DFT results

Calculations on La2YRh4Ga3 [P-4m2] with r2SCAN meta-GGA yield a La 5d orbital occupancy per atom of 1.9, an occupied La 5d band center relative to the Fermi level of -2.54 eV, a La 4f orbital occupancy per atom of 0.2, an occupied La 4f band center relative to the Fermi level of -1.83 eV, an Y 4d orbital occupancy per atom of 2.0 and an occupied Y 4d band center relative to the Fermi level of -2.50 eV.
Calculations on RaNiOsO6 [P312] with r²SCAN+U yield a Ni 3d orbital occupancy per atom of 8.2, a band center ε_3d − E_VBM of occupied Ni states of -2.63 eV, an Os 5d orbital occupancy per atom of 4.6, a band center ε_5d − E_VBM of occupied Os states of -6.13 eV, an O 2p orbital occupancy per atom of 4.9 and a band center ε_2p − E_VBM of occupied O states of -2.99 eV.
With r²SCAN+rVV10, we obtain for C16H15N5O [P-1] a N 2p orbital occupancy per atom of 3.1 and a band center ε_2p − E_VBM of occupied N states of -5.35 eV.
With r²SCAN+U, we obtain for K2Fe(CO3)(PO4) [P2_1/m] a P 3p orbital occupancy per atom of 1.1, a band center ε_3p − E_VBM of occupied P states of -5.31 eV, an O 2p orbital occupancy per atom of 5.0 and a band center ε_2p − E_VBM of occupied O states of -3.08 eV.
With r2SCAN meta-GGA, we obtain for MnHfN2 [I41/amd] a Mn 3d orbital occupancy per atom of 5.3, an occupied Mn 3d band center relative to the Fermi level of -3.45 eV, a Hf 5d orbital occupancy per atom of 2.1, an occupied Hf 5d band center relative to the Fermi level of -5.16 eV, a N 2p orbital occupancy per atom of 4.3 and an occupied N 2p band center relative to the Fermi level of -4.71 eV.
Calculations on Sc2HfZrN4 [P2/m] with r2SCAN meta-GGA yield a Sc 3d orbital occupancy per atom of 1.5, an occupied Sc 3d band center relative to the Fermi level of -4.06 eV, a Hf 5d orbital occupancy per atom of 2.2, an occupied Hf 5d band center relative to the Fermi level of -4.76 eV, a Zr 4d orbital occupancy per atom of 2.3 and an occupied Zr 4d band center relative to the Fermi level of -4.48 eV.
With r2SCAN meta-GGA, we obtain for Nb2PdSi2 [C2/m] a Nb 4d orbital occupancy per atom of 4.4, an occupied Nb 4d band center relative to the Fermi level of -2.65 eV, a Pd 4d orbital occupancy per atom of 9.2, an occupied Pd 4d band center relative to the Fermi level of -4.69 eV, a Si 3p orbital occupancy per atom of 2.8 and an occupied Si 3p band center relative to the Fermi level of -4.30 eV.
Calculations on SrSc(PO4)2 [C2/m] with r2SCAN meta-GGA yield a Sc 3d orbital occupancy per atom of 1.1, a band center ε_3d − E_VBM of occupied Sc states of -3.76 eV, a P 3p orbital occupancy per atom of 1.0, a band center ε_3p − E_VBM of occupied P states of -4.98 eV, an O 2p orbital occupancy per atom of 5.0 and a band center ε_2p − E_VBM of occupied O states of -2.76 eV.
With r2SCAN meta-GGA, we obtain for WCo2B4 [Immm] a W 5d orbital occupancy per atom of 4.9, an occupied W 5d band center relative to the Fermi level of -5.23 eV, a Co 3d orbital occupancy per atom of 7.8, an occupied Co 3d band center relative to the Fermi level of -2.58 eV, a B 2p orbital occupancy per atom of 2.6 and an occupied B 2p band center relative to the Fermi level of -6.52 eV.
With r2SCAN meta-GGA, we obtain for Sr2Ir2AlSi [P4mm] an Ir 5d orbital occupancy per atom of 8.3, an occupied Ir 5d band center relative to the Fermi level of -3.25 eV, an Al 3p orbital occupancy per atom of 2.5, an occupied Al 3p band center relative to the Fermi level of -2.66 eV, a Si 3p orbital occupancy per atom of 3.1 and an occupied Si 3p band center relative to the Fermi level of -3.60 eV.
Calculations on La2Rh5SnB2 [P4/mbm] with r2SCAN meta-GGA yield a Sn 5s orbital occupancy per atom of 1.3, an occupied Sn 5s band center relative to the Fermi level of -8.15 eV, a Sn 5p orbital occupancy per atom of 2.7, an occupied Sn 5p band center relative to the Fermi level of -3.36 eV, a B 2p orbital occupancy per atom of 2.3 and an occupied B 2p band center relative to the Fermi level of -4.02 eV.
Calculations on RhZn2 [Pnma] with r2SCAN meta-GGA yield a Rh 4d orbital occupancy per atom of 8.8, an occupied Rh 4d band center relative to the Fermi level of -2.13 eV, a Zn 3d orbital occupancy per atom of 10 and an occupied Zn 3d band center relative to the Fermi level of -7.19 eV.
Calculations on Sc6Ge2SiTe3 [C2/m] with r2SCAN meta-GGA yield a Sc 3d orbital occupancy per atom of 1.8, an occupied Sc 3d band center relative to the Fermi level of -2.08 eV, a Ge 4s orbital occupancy per atom of 1.5, an occupied Ge 4s band center relative to the Fermi level of -8.13 eV, a Ge 4p orbital occupancy per atom of 3.4 and an occupied Ge 4p band center relative to the Fermi level of -1.65 eV.
Calculations on ZrCo4Si2 [P4_2/mnm] with r2SCAN meta-GGA yield a Zr 4d orbital occupancy per atom of 3.2, an occupied Zr 4d band center relative to the Fermi level of -2.70 eV, a Co 3d orbital occupancy per atom of 7.8, an occupied Co 3d band center relative to the Fermi level of -2.60 eV, a Si 3p orbital occupancy per atom of 3.2 and an occupied Si 3p band center relative to the Fermi level of -4.07 eV.
With r2SCAN meta-GGA, we obtain for Ti4ZnAl5 [P4/m] a Ti 3d orbital occupancy per atom of 3.0, an occupied Ti 3d band center relative to the Fermi level of -1.43 eV, a Zn 3d orbital occupancy per atom of 9.9, an occupied Zn 3d band center relative to the Fermi level of -7.55 eV, an Al 3p orbital occupancy per atom of 2.5 and an occupied Al 3p band center relative to the Fermi level of -3.15 eV.
Calculations on Zr6RhIn [R-3] with r2SCAN meta-GGA yield a Zr 4d orbital occupancy per atom of 3.1, an occupied Zr 4d band center relative to the Fermi level of -1.56 eV, a Rh 4d orbital occupancy per atom of 8.2, an occupied Rh 4d band center relative to the Fermi level of -3.03 eV, an In 5s orbital occupancy per atom of 1.1 and an occupied In 5s band center relative to the Fermi level of -6.25 eV.
With r2SCAN meta-GGA, we obtain for Ni5Pt6Ge [Immm] a Ni 3d orbital occupancy per atom of 8.7, an occupied Ni 3d band center relative to the Fermi level of -1.99 eV, a Pt 5d orbital occupancy per atom of 9.0, an occupied Pt 5d band center relative to the Fermi level of -3.80 eV, a Ge 4s orbital occupancy per atom of 1.5 and an occupied Ge 4s band center relative to the Fermi level of -9.78 eV.
With r²SCAN+rVV10, we obtain for In6SnCl8 [R-3] an In 5s orbital occupancy per atom of 1.8, a band center ε_5s − E_VBM of occupied In states of -2.45 eV, an In 5p orbital occupancy per atom of 0.9, a Sn 5s orbital occupancy per atom of 1.9, a band center ε_5s − E_VBM of occupied Sn states of -4.79 eV and a Sn 5p orbital occupancy per atom of 1.4.
With r2SCAN meta-GGA, we obtain for scheelite ErVO4 an Er 5d orbital occupancy per atom of 1.1, a band center ε_5d − E_VBM of occupied Er states of -3.13 eV, a V 3d orbital occupancy per atom of 2.9, a band center ε_3d − E_VBM of occupied V states of -3.38 eV, an O 2p orbital occupancy per atom of 4.8 and a band center ε_2p − E_VBM of occupied O states of -2.30 eV.
With r2SCAN meta-GGA, we obtain for BaInSn3 [Cmcm] a Sn 5s orbital occupancy per atom of 1.5, an occupied Sn 5s band center relative to the Fermi level of -7.21 eV, a Sn 5p orbital occupancy per atom of 2.8 and an occupied Sn 5p band center relative to the Fermi level of -2.78 eV.
With r²SCAN+rVV10, we obtain for La6BiP2Te3 [C2/m] a La 5d orbital occupancy per atom of 2.1, a La 4f orbital occupancy per atom of 0.2, an occupied La 4f band center relative to the Fermi level of -2.18 eV, a Bi 6s orbital occupancy per atom of 1.5, an occupied Bi 6s band center relative to the Fermi level of -10.75 eV and a Bi 6p orbital occupancy per atom of 3.6.
Calculations on Ti5Mn4Sn [P4/mmm] with r2SCAN meta-GGA yield a Ti 3d orbital occupancy per atom of 3.0, an occupied Ti 3d band center relative to the Fermi level of -1.67 eV, a Mn 3d orbital occupancy per atom of 5.8, an occupied Mn 3d band center relative to the Fermi level of -2.17 eV, a Sn 5s orbital occupancy per atom of 1.4 and an occupied Sn 5s band center relative to the Fermi level of -8.41 eV.
With r2SCAN meta-GGA, we obtain for KBi2CuS4 [Cmc21] a K 3p orbital occupancy per atom of 6.0, a band center ε_3p − E_VBM of occupied K states of -13.82 eV, a Bi 6s orbital occupancy per atom of 1.9, a band center ε_6s − E_VBM of occupied Bi states of -10.60 eV, a Bi 6p orbital occupancy per atom of 2.2 and a Cu 3d orbital occupancy per atom of 9.8.
With r2SCAN meta-GGA, we obtain for MgAu3Sn [Pmmn] an Au 5d orbital occupancy per atom of 9.7, an occupied Au 5d band center relative to the Fermi level of -4.78 eV, a Sn 5s orbital occupancy per atom of 1.8, an occupied Sn 5s band center relative to the Fermi level of -7.00 eV, a Sn 5p orbital occupancy per atom of 2.8 and an occupied Sn 5p band center relative to the Fermi level of -3.35 eV.